| crystal | theory | work of separation [J/m²] | shortest distance across [Å] | contact potential [eV] |
|---|---|---|---|---|
| Ti2O3 (0001)/bcc W (111) | r2SCAN+rVV10 | 2.76 | 2.05 | -0.988 |